Simulation summary

With r2SCAN meta-GGA, we obtain for NiPdO3 in R-3 (temperature: 300) (remark: without scattering by spins) a highest principal lattice thermal conductivity (LTC) at room temperature from an r2SCAN phonon BTE calculation of 27.91 W/m·K, an average LTC at room temperature excluding isotope scattering, from r2SCAN Boltzmann transport calculations of 26.49 W/m·K, a κ_L along a at room temperature (BTE, r2SCAN) of 27.91 W/m·K, a lattice thermal cond. κ_latt ∥ b (T = 300 K, r2SCAN, Boltzmann eq.) of 27.91 W/m·K and a κ_L,c(300 K) from DFT (r2SCAN) + phonon BTE of 21.36 W/m·K.
Calculations on HgTaO3 in P-4n2 with r2SCAN meta-GGA yield a highest principal lattice thermal conductivity (LTC) at room temperature from an r2SCAN phonon BTE calculation of 2.11 W/m·K.
Calculations on ZnSb2 in Pbca with r2SCAN meta-GGA yield a highest principal lattice thermal conductivity (LTC) at room temperature from an r2SCAN phonon BTE calculation of 8.39 W/m·K.
With r2SCAN meta-GGA, we obtain for CuAu2TaTe4 in P-42m (temperature: 300) a highest principal lattice thermal conductivity (LTC) at room temperature from an r2SCAN phonon BTE calculation of 2.32 W/m·K, an average LTC at room temperature excluding isotope scattering, from r2SCAN Boltzmann transport calculations of 2.21 W/m·K, a four-phonon (4ph) share of scattering among the phonons responsible for heat transport at room temperature from the Peierls–Boltzmann equation in r2SCAN of 13.6 %, a phonon mean free path at which the normalized cumulative κ_L reaches 0.5 (BTE with r2SCAN, T = 300 K) of 138.4 nm, a κ_L along a at room temperature (BTE, r2SCAN) of 2.15 W/m·K and a lattice thermal cond. κ_latt ∥ b (T = 300 K, r2SCAN, Boltzmann eq.) of 2.15 W/m·K.
Calculations on Sc2(CN2)3 in R-3c (temperature: 300) with r2SCAN meta-GGA yield a highest principal lattice thermal conductivity (LTC) at room temperature from an r2SCAN phonon BTE calculation of 6.29 W/m·K, an average LTC at room temperature excluding isotope scattering, from r2SCAN Boltzmann transport calculations of 4.84 W/m·K, a four-phonon (4ph) share of scattering among the phonons responsible for heat transport at room temperature from the Peierls–Boltzmann equation in r2SCAN of 39.9 %, a phonon mean free path at which the normalized cumulative κ_L reaches 0.5 (BTE with r2SCAN, T = 300 K) of 15.2 nm, a κ_L along a at room temperature (BTE, r2SCAN) of 4.11 W/m·K and a lattice thermal cond. κ_latt ∥ b (T = 300 K, r2SCAN, Boltzmann eq.) of 4.11 W/m·K.
With r2SCAN meta-GGA, we obtain for wurtzite AlN in P6_3mc (temperature: 300) a highest principal lattice thermal conductivity (LTC) at room temperature from an r2SCAN phonon BTE calculation of 349.44 W/m·K, an average LTC at room temperature excluding isotope scattering, from r2SCAN Boltzmann transport calculations of 337.16 W/m·K, a four-phonon (4ph) share of scattering among the phonons responsible for heat transport at room temperature from the Peierls–Boltzmann equation in r2SCAN of 2.0 %, a phonon mean free path at which the normalized cumulative κ_L reaches 0.5 (BTE with r2SCAN, T = 300 K) of 274.1 nm, a κ_L along a at room temperature (BTE, r2SCAN) of 349.44 W/m·K and a lattice thermal cond. κ_latt ∥ b (T = 300 K, r2SCAN, Boltzmann eq.) of 349.44 W/m·K. Experimentally, AlN (P63mc) has a thermal conductivity of 180 W/(m K) (ceramic, sintered).
Calculations on ZrSn2O6 in C2/m (temperature: 300) with r2SCAN meta-GGA yield a highest principal lattice thermal conductivity (LTC) at room temperature from an r2SCAN phonon BTE calculation of 36.49 W/m·K, an average LTC at room temperature excluding isotope scattering, from r2SCAN Boltzmann transport calculations of 21.42 W/m·K, a four-phonon (4ph) share of scattering among the phonons responsible for heat transport at room temperature from the Peierls–Boltzmann equation in r2SCAN of 4.0 %, a phonon mean free path at which the normalized cumulative κ_L reaches 0.5 (BTE with r2SCAN, T = 300 K) of 93.1 nm, a κ_L along a at room temperature (BTE, r2SCAN) of 14.03 W/m·K and a lattice thermal cond. κ_latt ∥ b (T = 300 K, r2SCAN, Boltzmann eq.) of 36.49 W/m·K.
With r2SCAN meta-GGA, we obtain for MgPtO3 in R-3 (temperature: 300) a highest principal lattice thermal conductivity (LTC) at room temperature from an r2SCAN phonon BTE calculation of 24.77 W/m·K, an average LTC at room temperature excluding isotope scattering, from r2SCAN Boltzmann transport calculations of 21.31 W/m·K, a four-phonon (4ph) share of scattering among the phonons responsible for heat transport at room temperature from the Peierls–Boltzmann equation in r2SCAN of 4.4 %, a phonon mean free path at which the normalized cumulative κ_L reaches 0.5 (BTE with r2SCAN, T = 300 K) of 73.3 nm, a κ_L along a at room temperature (BTE, r2SCAN) of 24.77 W/m·K and a lattice thermal cond. κ_latt ∥ b (T = 300 K, r2SCAN, Boltzmann eq.) of 24.77 W/m·K.
Calculations on Mg3As2 in I4_1/acd (temperature: 300) with r2SCAN+rVV10 yield a highest principal lattice thermal conductivity (LTC) at room temperature from an r2SCAN phonon BTE calculation of 3.41 W/m·K, an average LTC at room temperature excluding isotope scattering, from r2SCAN Boltzmann transport calculations of 3.22 W/m·K, a four-phonon (4ph) share of scattering among the phonons responsible for heat transport at room temperature from the Peierls–Boltzmann equation in r2SCAN of 4.4 %, a phonon mean free path at which the normalized cumulative κ_L reaches 0.5 (BTE with r2SCAN, T = 300 K) of 121.4 nm, a κ_L along a at room temperature (BTE, r2SCAN) of 3.41 W/m·K and a lattice thermal cond. κ_latt ∥ b (T = 300 K, r2SCAN, Boltzmann eq.) of 3.41 W/m·K.
With r2SCAN+rVV10, we obtain for pyrite-type CdSe2 a highest principal lattice thermal conductivity (LTC) at room temperature from an r2SCAN phonon BTE calculation of 1.71 W/m·K.
Calculations on Cs5SiBiAs2 in Pnma (temperature: 300) with r2SCAN meta-GGA yield a highest principal lattice thermal conductivity (LTC) at room temperature from an r2SCAN phonon BTE calculation of 0.30 W/m·K, an average LTC at room temperature excluding isotope scattering, from r2SCAN Boltzmann transport calculations of 0.26 W/m·K, a four-phonon (4ph) share of scattering among the phonons responsible for heat transport at room temperature from the Peierls–Boltzmann equation in r2SCAN of 13.9 %, a phonon mean free path at which the normalized cumulative κ_L reaches 0.5 (BTE with r2SCAN, T = 300 K) of 8.1 nm, a κ_L along a at room temperature (BTE, r2SCAN) of 0.25 W/m·K and a lattice thermal cond. κ_latt ∥ b (T = 300 K, r2SCAN, Boltzmann eq.) of 0.30 W/m·K.
Calculations on CsTlGe2Te4 in P2_1/c (temperature: 300) with r2SCAN+rVV10 yield a highest principal lattice thermal conductivity (LTC) at room temperature from an r2SCAN phonon BTE calculation of 0.45 W/m·K, an average LTC at room temperature excluding isotope scattering, from r2SCAN Boltzmann transport calculations of 0.37 W/m·K, a four-phonon (4ph) share of scattering among the phonons responsible for heat transport at room temperature from the Peierls–Boltzmann equation in r2SCAN of 12.5 %, a phonon mean free path at which the normalized cumulative κ_L reaches 0.5 (BTE with r2SCAN, T = 300 K) of 26.8 nm, a κ_L along a at room temperature (BTE, r2SCAN) of 0.28 W/m·K and a lattice thermal cond. κ_latt ∥ b (T = 300 K, r2SCAN, Boltzmann eq.) of 0.37 W/m·K.
With r2SCAN meta-GGA, we obtain for MgCoCrS4 in Imma (temperature: 300) (remark: without scattering by spins) a highest principal lattice thermal conductivity (LTC) at room temperature from an r2SCAN phonon BTE calculation of 19.96 W/m·K, an average LTC at room temperature excluding isotope scattering, from r2SCAN Boltzmann transport calculations of 20.00 W/m·K, a κ_L along a at room temperature (BTE, r2SCAN) of 19.94 W/m·K, a lattice thermal cond. κ_latt ∥ b (T = 300 K, r2SCAN, Boltzmann eq.) of 19.96 W/m·K and a κ_L,c(300 K) from DFT (r2SCAN) + phonon BTE of 19.18 W/m·K.
With r2SCAN meta-GGA, we obtain for ZnBeO2 in I-42d (temperature: 300) a highest principal lattice thermal conductivity (LTC) at room temperature from an r2SCAN phonon BTE calculation of 28.23 W/m·K, an average LTC at room temperature excluding isotope scattering, from r2SCAN Boltzmann transport calculations of 28.19 W/m·K, a four-phonon (4ph) share of scattering among the phonons responsible for heat transport at room temperature from the Peierls–Boltzmann equation in r2SCAN of 4.3 %, a phonon mean free path at which the normalized cumulative κ_L reaches 0.5 (BTE with r2SCAN, T = 300 K) of 154.5 nm, a κ_L along a at room temperature (BTE, r2SCAN) of 28.23 W/m·K and a lattice thermal cond. κ_latt ∥ b (T = 300 K, r2SCAN, Boltzmann eq.) of 28.23 W/m·K.
With r2SCAN meta-GGA, we obtain for ZnBeS2 in P-4m2 (temperature: 300, grain: 20) a highest principal lattice thermal conductivity (LTC) at room temperature from an r2SCAN phonon BTE calculation of 31.08 W/m·K, an average LTC at room temperature excluding isotope scattering, from r2SCAN Boltzmann transport calculations of 30.29 W/m·K, a four-phonon (4ph) share of scattering among the phonons responsible for heat transport at room temperature from the Peierls–Boltzmann equation in r2SCAN of 7.1 %, a phonon mean free path at which the normalized cumulative κ_L reaches 0.5 (BTE with r2SCAN, T = 300 K) of 138.7 nm, a κ_L along a at room temperature (BTE, r2SCAN) of 31.08 W/m·K and a lattice thermal cond. κ_latt ∥ b (T = 300 K, r2SCAN, Boltzmann eq.) of 31.08 W/m·K.
Calculations on cinnabar-type HgSe in P3_121 (temperature: 300) with r2SCAN+rVV10 yield a highest principal lattice thermal conductivity (LTC) at room temperature from an r2SCAN phonon BTE calculation of 0.78 W/m·K, an average LTC at room temperature excluding isotope scattering, from r2SCAN Boltzmann transport calculations of 0.63 W/m·K, a four-phonon (4ph) share of scattering among the phonons responsible for heat transport at room temperature from the Peierls–Boltzmann equation in r2SCAN of 27.0 %, a phonon mean free path at which the normalized cumulative κ_L reaches 0.5 (BTE with r2SCAN, T = 300 K) of 11.0 nm, a κ_L along a at room temperature (BTE, r2SCAN) of 0.54 W/m·K and a lattice thermal cond. κ_latt ∥ b (T = 300 K, r2SCAN, Boltzmann eq.) of 0.54 W/m·K. Experiment gives HgSe (F-43m) a thermal conductivity of 0.01 W/(cm K) (300 K, lattice part).
Calculations on YScH2O2 in P-4m2 (temperature: 300) with r2SCAN meta-GGA yield a highest principal lattice thermal conductivity (LTC) at room temperature from an r2SCAN phonon BTE calculation of 11.82 W/m·K, an average LTC at room temperature excluding isotope scattering, from r2SCAN Boltzmann transport calculations of 11.08 W/m·K, a four-phonon (4ph) share of scattering among the phonons responsible for heat transport at room temperature from the Peierls–Boltzmann equation in r2SCAN of 4.8 %, a phonon mean free path at which the normalized cumulative κ_L reaches 0.5 (BTE with r2SCAN, T = 300 K) of 45.8 nm, a κ_L along a at room temperature (BTE, r2SCAN) of 11.82 W/m·K and a lattice thermal cond. κ_latt ∥ b (T = 300 K, r2SCAN, Boltzmann eq.) of 11.82 W/m·K.
Calculations on CdSb2 in I4_122 (temperature: 300) with r2SCAN+rVV10 yield a highest principal lattice thermal conductivity (LTC) at room temperature from an r2SCAN phonon BTE calculation of 2.52 W/m·K, an average LTC at room temperature excluding isotope scattering, from r2SCAN Boltzmann transport calculations of 1.73 W/m·K, a four-phonon (4ph) share of scattering among the phonons responsible for heat transport at room temperature from the Peierls–Boltzmann equation in r2SCAN of 15.0 %, a phonon mean free path at which the normalized cumulative κ_L reaches 0.5 (BTE with r2SCAN, T = 300 K) of 43.9 nm, a κ_L along a at room temperature (BTE, r2SCAN) of 1.33 W/m·K and a lattice thermal cond. κ_latt ∥ b (T = 300 K, r2SCAN, Boltzmann eq.) of 1.33 W/m·K.
Calculations on Zn3Sn2P4Te in I-4m2 (temperature: 300) with r2SCAN+rVV10 yield a highest principal lattice thermal conductivity (LTC) at room temperature from an r2SCAN phonon BTE calculation of 23.04 W/m·K, an average LTC at room temperature excluding isotope scattering, from r2SCAN Boltzmann transport calculations of 21.02 W/m·K, a four-phonon (4ph) share of scattering among the phonons responsible for heat transport at room temperature from the Peierls–Boltzmann equation in r2SCAN of 17.0 %, a phonon mean free path at which the normalized cumulative κ_L reaches 0.5 (BTE with r2SCAN, T = 300 K) of 185.9 nm, a κ_L along a at room temperature (BTE, r2SCAN) of 23.04 W/m·K and a lattice thermal cond. κ_latt ∥ b (T = 300 K, r2SCAN, Boltzmann eq.) of 23.04 W/m·K.
Calculations on BiMgO3 in R3 with r2SCAN meta-GGA yield a highest principal lattice thermal conductivity (LTC) at room temperature from an r2SCAN phonon BTE calculation of 3.61 W/m·K.
Calculations on ZrRuTe in F-43m (temperature: 300) with r2SCAN meta-GGA yield a highest principal lattice thermal conductivity (LTC) at room temperature from an r2SCAN phonon BTE calculation of 18.35 W/m·K, an average LTC at room temperature excluding isotope scattering, from r2SCAN Boltzmann transport calculations of 20.16 W/m·K, a four-phonon (4ph) share of scattering among the phonons responsible for heat transport at room temperature from the Peierls–Boltzmann equation in r2SCAN of 4.5 %, a phonon mean free path at which the normalized cumulative κ_L reaches 0.5 (BTE with r2SCAN, T = 300 K) of 53.5 nm, a κ_L along a at room temperature (BTE, r2SCAN) of 18.35 W/m·K and a lattice thermal cond. κ_latt ∥ b (T = 300 K, r2SCAN, Boltzmann eq.) of 18.35 W/m·K.
Calculations on delafossite LaCuO2 (temperature: 300) with r2SCAN meta-GGA yield a highest principal lattice thermal conductivity (LTC) at room temperature from an r2SCAN phonon BTE calculation of 20.51 W/m·K, an average LTC at room temperature excluding isotope scattering, from r2SCAN Boltzmann transport calculations of 15.21 W/m·K, a four-phonon (4ph) share of scattering among the phonons responsible for heat transport at room temperature from the Peierls–Boltzmann equation in r2SCAN of 17.6 %, a phonon mean free path at which the normalized cumulative κ_L reaches 0.5 (BTE with r2SCAN, T = 300 K) of 185.5 nm, a κ_L along a at room temperature (BTE, r2SCAN) of 12.47 W/m·K and a lattice thermal cond. κ_latt ∥ b (T = 300 K, r2SCAN, Boltzmann eq.) of 12.47 W/m·K.
With r2SCAN meta-GGA, we obtain for Cs4ZnSnBi2Te2 in C2 a highest principal lattice thermal conductivity (LTC) at room temperature from an r2SCAN phonon BTE calculation of 0.47 W/m·K.
Calculations on Al4Rh2O9 in P-3c1 (temperature: 300, grain: 200) with r2SCAN meta-GGA yield a highest principal lattice thermal conductivity (LTC) at room temperature from an r2SCAN phonon BTE calculation of 25.73 W/m·K, an average LTC at room temperature excluding isotope scattering, from r2SCAN Boltzmann transport calculations of 25.49 W/m·K, a four-phonon (4ph) share of scattering among the phonons responsible for heat transport at room temperature from the Peierls–Boltzmann equation in r2SCAN of 1.7 %, a phonon mean free path at which the normalized cumulative κ_L reaches 0.5 (BTE with r2SCAN, T = 300 K) of 128.3 nm, a κ_L along a at room temperature (BTE, r2SCAN) of 25.73 W/m·K and a lattice thermal cond. κ_latt ∥ b (T = 300 K, r2SCAN, Boltzmann eq.) of 25.73 W/m·K.